Simulation summary

zinc-blende GaAs [F-43m, cubic], Cl_{i}, charge +1 by PBEsol (partly with r2SCAN force constants) + T-matrix (remark: not checked against measurements; the defect's scattering is probably a little low; a charged defect's resonance can depend on the cell's size; from a small supercell, whose images affect the defect strongly; rough, as an atom is too loosely held to be harmonic) → lowest resonant phonon-scattering frequency, sharp or broad, from the scattering phase shifts 1.2 THz
interstitial O near the interface of amorphous ZrO2 on amorphous Al2O3, 5.3 Å into the amorphous ZrO2 from interface 1, bonded to 1 O + 2 Zr at charge +2, bonded to 3 Zr at charge -2 by hybrid DFT (HSE06) (remark: one site in one model; its depth differs with its charge) → net spin polarization N↑ − N↓ in charge state -1 1 μ_B, shortest bond length of the O atom, to Zr, charge state -1 2.162 Å, IAO charge of the O atom, charge state -1 -0.62 e, largest local magnetic moment by Hirshfeld analysis, on O, charge state -1 0.49 μ_B
thermal ALD of CuAl on Al/Cu-terminated η2-CuAl(001) (axes b < c < a) from Cu(hfac)(cod), then Al(CH3)3, then H2, doses: 10 Pa for 2 s then 100 Pa for 10 s then 100 Pa for 10 s, with 5 s purges, cod: 1,5-cyclooctadiene, hfac: hexafluoroacetylacetonate by a mean-field microkinetic model on RPBE//rev-vdW-DF2 (worse than guessing on published processes) (remark: this model missed its lab check; the precursor already loosens a ligand as it lands; the model has no sink for the precursor's carbon, so any that stays limits growth; saturation is unsure, as dense layers rebuild the surface; no growth of CuAl, with solid Al2O3 favoured; that may be false, as this functional puts deposition too far uphill) → net growth per cycle (GPC) of Al at 100 °C 0.00 atoms/nm², net growth per cycle (GPC) of Cu at 100 °C 0.00 atoms/nm², net growth per cycle (GPC) of Al at 200 °C 0.00 atoms/nm², net growth per cycle (GPC) of Cu at 200 °C 0.00 atoms/nm²
O vacancy near the o-HfO2(100)/a-Al2O3 interface, 3.9 Å into the amorphous Al2O3 from interface 2, at a site bonded to 3 Al, Fermi level at the VBM of orthorhombic HfO2, against O2 molecules by hybrid DFT (HSE06) (remark: one site in one model; a nearby site is lower; a lower state of another sort isn't counted; includes a wider rearrangement of the stack; not converged with the cell's size; a lower structure may be missing; not checked against measurements) → ΔE_f, charge state +2 -1.81 eV
gas-phase protonolysis of CpRh(butadiene) by HI, giving Rh(CH2CHCHCH2)I and CpH by ωB97M-V//ωB97X-D3(BJ) (remark: this method missed its lab check on activation energies; the saddle lies below the separated products) → 298 K activation enthalpy for the singlet channel measured from the separated-reactant asymptote 66.8 kJ/mol
tetragonal TaP [I41md, tetragonal], freestanding 3.04 nm (112) film, 28 atomic layers, unlike faces with the top one Ta-terminated, 300 K, current along [1-10], by projection on atomic spheres by DFT (r2SCAN) (remark: magnetic here, unlike the bulk, perhaps spuriously; functionals differ widely on its moments) → layer-resolved ballistic conductance fraction (layer 19 from the top, Ta plane) 3.1 %, layer-resolved ballistic conductance fraction (layer 20 from the top, P plane) 0.3 %, layer-resolved ballistic conductance fraction (layer 21 from the top, Ta plane) 3.7 %, layer-resolved ballistic conductance fraction (layer 22 from the top, P plane) 0.4 %, layer-resolved ballistic conductance fraction (layer 23 from the top, Ta plane) 5.4 %, layer-resolved ballistic conductance fraction (layer 24 from the top, P plane) 0.5 %
bare β-Ga2O3 (010) surface, surface Ga atom (bonded to 3 O, and to N of the adsorbate; 0.1 Å below the adsorbate-free surface's top heavy atom) beside intact adsorbed aniline, coverage 0.73 per nm² by r2SCAN ΔSCF on r2SCAN+rVV10 geometries (remark: its lab check passed, but had no case like this; the surface is metastable, as it has a lower form) → Ga 2p3/2 chemical shift referenced to the substrate's own Ga 2p3/2 line -0.13 eV, ΔBE_initial(Ga 2p3/2) vs. substrate peak -0.08 eV, final-state relaxation term in BE(Ga 2p3/2) − BE(substrate Ga 2p3/2) -0.05 eV
orthorhombic ZrPbO3 [Pbam, orthorhombic], Cr_{Pb}, on the 4g site with 4 O neighbours at a mean 2.50 Å by r2SCAN with HSE06 band edges (remark: less sure for a partly filled d or f shell; the host's gap is unsure; this method missed its lab check) → trap level E_t − E_v (3+/+) 1.14 eV, trap depth E_c − E_t (3+/+) 2.72 eV, trap level E_t − E_v (+/0) 2.45 eV, trap depth E_c − E_t (+/0) 1.41 eV
an As vacancy near the interface of Al2O3 on As-terminated GaAs(001), 9.4 Å into the GaAs from interface 1, the upper As-terminated (001) face of GaAs against Al2O3, at a site bonded to 4 Ga by hybrid DFT (HSE06) (remark: one site in one model; a metastable level; this method missed its lab check; includes rebonding) → vertical charge transition level above the GaAs VBM (charge +1 → 0) 1.15 eV, energy gained by relaxing the defect in charge state 0 from the geometry of charge state +1 0.39 eV, vertical charge transition level above the GaAs VBM (charge 0 → +1) 0.38 eV, energy gained by relaxing the defect in charge state +1 from the geometry of charge state 0 0.38 eV, configuration coordinate displacement ΔQ for the +1/0 transition 5.9 amu^½ Å
zinc-blende SiGe, Ag_{Si}, an ordered alloy, net spin 2 μB at charge -1 and 1 μB at charge -2 by DD-r2SCAN (remark: the spin is unsure; the carrier changes its orbital on the way; such barriers missed their lab check, and real ones can be far lower) → Marcus-theory energy barrier to electron capture, initial charge -1 0.05 eV, Marcus activation energy for hole capture by the defect in charge state -2 1.52 eV
the (21-34) twin boundary in hcp Hf by DFT (r2SCAN) → shortest Hf-Hf contact 2.76 Å
amorphous In-Zn oxide (In:Zn = 5:1), O atom (of a hydroxyl; neighbours In at 2.22 Å (which has 5 O), In at 2.26 Å (5 O), In at 2.27 Å (6 O); H at 1.002 Å; 1.0 Å from the defect) at interstitial H (charge +1; as a hydroxyl; nearest metals In at 2.5 Å, In at 2.6 Å, In at 2.7 Å, In at 2.8 Å and Zn at 2.9 Å), 1 eV broadening, energy scale calibrated to ZnO's measured peak by LAK with a full core hole on r2SCAN geometries (remark: such values missed their lab check; a learned potential made the glass) → photon energy at which the O K-edge absorption cross section first reaches 0.25 Mb 532.87 eV, centroid energy of the O K-edge absorption spectrum between 528 and 548 eV 539.48 eV, O K-edge XAS peak position (1st of 4 peaks) 534.8 eV, energy of the 2nd of 4 maxima in the oxygen K-edge X-ray absorption spectrum 539.3 eV, O K-edge XANES peak position (peak 3 of 4) 542.0 eV, energy position of peak 4 of 4 in the O K-edge X-ray absorption near-edge structure 546.8 eV
α-cristobalite SiO2(101) with a single-silanol density of 4.9 nm⁻², band of the bend of OH bonded to Si (mixed with the Si-O stretch of OH bonded to Si; motion of the slab's own bonds; one mode per cell) at the reacting site before the step O-H* + RuCp2 → O-Ru(C5H5)* + CpH, 1.6 nm² cell by DFT-PBEsol (remark: such values missed their lab check in r2SCAN+rVV10) → band position (harmonic approximation) 991 cm-1
ZrSiO4 [I41/amd], P on Si's site next to a vacancy of O, charge 0, spin 1/2, about Cs symmetry, nucleus: Zr with 7 O at 2.15 to 2.29 Å, with the most spin by r2SCAN on HSE06 geometries → spin-up minus spin-down electron count in the atom's Voronoi cell 0.444 electrons
NiCl2(a) + H(a) → NiCl(a) + HCl(a) on Ni2Al3(10-11) (Al-terminated) by harmonic transition-state theory on RPBE//rev-vdW-DF2 (remark: the saddle is only one stage's, and another may be higher; DFT didn't follow the whole path) → log10 of the site-normalized forward rate constant in s⁻¹ at unit coverages, 200 °C -7.0, log10 of the site-normalized forward rate constant in s⁻¹ at unit coverages, 300 °C -3.3, log10 of the site-normalized forward rate constant in s⁻¹ at unit coverages, 400 °C -0.8, 300 °C reverse rate constant per site at unit coverages, log10(k/s⁻¹) 11.8
amorphous phase of Hf2Si2O5N2, reaction Si-N + HBr → Si-Br + H-N of one molecule with one Si-N bond, at one 1.78 Å bond picked for a low product and as typical, with the attacked Si bonded to 3 O and 1 N, and the leaving N to 3 Si at angles of 116° and 120° to the bond by PBE0-D3(BJ) on r2SCAN+rVV10 geometries (remark: not checked against measurements; a learned potential made the glass; other bonds change too; the search is unsure in glasses with a metal) → ΔE(free molecule + empty glass → pre-reaction complex) 2.24 eV
surface reaction SiCl4(a) → SiCl3(a) + Cl(a) on the Si termination of tetragonal WSi2(112) in the presence of 8.0 preadsorbed Cl atoms per nm², 1.24 nm² cell by harmonic transition-state theory on r2SCAN+rVV10//rev-vdW-DF2 (remark: the same calculation in rev-vdW-DF2 missed its lab check on clean surfaces' barriers; the layer has a lower arrangement that the search missed; the barrier may be too high, as the path starts above the reactants' lowest state; the surface itself rearranges; the layer rearranges into a higher form than its reference, and a lower one may exist; may include a further rebuilding of the surface; may be too fast, as any rise to the separated fragments isn't counted) → decadic logarithm of the reactive sticking coefficient at 300 °C in the absence of blocking by the layer -29.7
reaction SiH2Cl2* → SiH2Cl* + Cl* on Si-terminated PtSi(011) (axes b < a < c) precovered with 3.8 CH2CHCH2 per nm², 1.58 nm² cell by harmonic transition-state theory on rev-vdW-DF2 (remark: this method missed its lab check on clean surfaces' barriers; the barrier may be too high, as the path starts above the reactants' lowest state; the layer rearranges into a higher form than its reference, and a lower one may exist) → log10(k_f/s⁻¹) at 200 °C 0.0, log10(k_f/s⁻¹) at 300 °C 2.0, log10(k_f/s⁻¹) at 400 °C 3.4, 300 °C reverse rate constant per site at unit coverages, log10(k/s⁻¹) -2.9, decadic logarithm of the reactive sticking coefficient at 300 °C in the absence of blocking by the layer -10.4
the reaction Al(N(CH3)2)2(Cp)* → Al(N(CH3)2)(Cp)* + N(CH3)2* on Al/Ru-terminated RuAl(110) by optB88-vdW//rev-vdW-DF2 (remark: the same calculation in rev-vdW-DF2 missed its lab check) → E_TS relative to the gas-phase reactant -2.73 eV
Rh in place of one Mo atom 1.5 Å below the Si-terminated Mo3Si(110) surface by rev-vdW-DF2 (remark: this method missed its lab check on pure metals) → substitutional formation energy E_form (Rh supplied by solid rhodium, Mo removed to solid molybdenum) 0.37 eV, E_seg (vs. equivalent site 4.1 Å deep, negative when this site is preferred) -0.22 eV
the reaction Ru(tmm)(CO)3* → Ru(CO)3* + tmm* on Ru(10-15) precovered with 8.9 NH per nm², 1.69 nm² cell, tmm: trimethylenemethane by harmonic transition-state theory on rev-vdW-DF2 (remark: this method missed its lab check on clean surfaces' barriers; no saddle, as the path falls straight to the products; may be too fast, as any rise to the separated fragments isn't counted) → log10(k_f/s⁻¹) at 200 °C 12.9, log10(k_f/s⁻¹) at 300 °C 12.9, log10(k_f/s⁻¹) at 400 °C 12.9, decadic logarithm of the reactive sticking coefficient at 300 °C in the absence of blocking by the layer 0.0
hydroxylated monoclinic HfO2(-111), with 2.3 terminal OH and 2.3 bridging OH per nm², O atom (in C10H14IrO4; bonded to C and Ir; one of 3 alike) of the adsorbed product of the step O-H* + Ir(acac)3 → O-Ir(acac)2* + Hacac, coverage 0.76 per nm² by r2SCAN on r2SCAN+rVV10 geometries (remark: the product may have lower forms) → ground-state q_Bader(O) -1.09 e, Bader charge of O with the core hole (hole charge included) -0.69 e, core-hole-induced increase in the adsorbate's Bader electron count (overestimates CT) 0.21, difference between the highest and lowest initial-state O 1s shifts of like atoms 0.19 eV
theta-Al2O3 [C2/m, monoclinic], Mg_{Al}–F_{O}, charge +1, spin 1/2, on the O site with 3 Al at a mean 1.83 Å and the Al site with 6 O at a mean 1.93 Å, about C1 symmetry by PBEsol on HSE06 geometries (remark: HSE06, which gave the structure, may spread the hole too far) → N↑ − N↓ summed over all Al atoms -0.01 electrons, N↑ − N↓ summed over all F atoms 0.00 electrons, N↑ − N↓ summed over all Mg atoms 0.00 electrons, N↑ − N↓ summed over all O atoms 1.01 electrons
fluorinated (-111) facet of m-ZrO2 carrying 18.0 F per square nanometre, reaction Zr* + 4 F* + 2 H(Me2amd)(g) → Zr vacancy + ZrF2(Me2amd)2(g) + 2 HF(g) (Me2amd = N,N'-dimethylacetamidinate) at a top Zr atom (originally bonded to 6 F; already out on the surface, 6.4 Å from its lattice site), in a rebuilt form of the surface, 1.33 nm² cell by RPBE//r2SCAN+rVV10 (remark: r2SCAN+rVV10 missed its lab check on which materials etch; the last uptake includes an O atom's return to its site; the surface has many rebuilt forms, and lower ones may exist; the surface is metastable, as it has a lower form) → overall reaction energy per atom removed 2.31 eV